Computed values

When the (100) facet of CdHg₂SeTe₂ (Imm2) (11.3 Å thick layer) is calculated with r2SCAN meta-GGA, the calculated smallest direct gap is 0.774 eV.

We ran SCAN+rVV10 on the (110) surface of BaPo (Fm-3m) (10.0 Å film) and found that its calculated smallest direct gap is 1.882 eV.

When the (010) facet of KCNSe (P2₁/c) (7.5 Å thick layer) is calculated with DFT (PBEsol), the calculated smallest direct gap is 3.825 eV.

We ran HSE06 hybrid DFT on the (010) facet of Mg₂HgS₃ (Fdd2) (6.1 Å thick layer) and found that its calculated smallest direct gap is 3.375 eV.

When the (010) surface of CdSbO2Cl (P21/m) (10.0 Å film) is calculated with HSE06 hybrid DFT, the calculated smallest direct gap is 3.593 eV.

We ran r2SCAN meta-GGA on Rb₂CuTaS₄ (Fddd) and found that its calculated smallest direct gap is 2.764 eV.

When the (100) facet of GaAl₄AsSb₄ (Imm2) (4.3 Å thick layer) is calculated with HSEsol, the calculated smallest direct gap is 2.092 eV.

When the (010) facet of SrMgSn (Pnma) (9.7 Å thick layer) is calculated with HSEsol, the calculated smallest direct gap is 0.386 eV.